Computed values

We ran r²SCAN with HSE06 band edges on a Ni dopant on a Si site in zincblende Ge₀.₅Si₀.₅ (under the most favourable growth conditions for the dopant, Δμ_Ni = -1.05 eV and Δμ_Si = 0 eV relative to the elemental phases) (remark: the defect may not keep this charge in a larger cell; not checked against measurements) and found that its defect formation energy of the -3 charge state for EF at the valence band edge is 5.89 eV.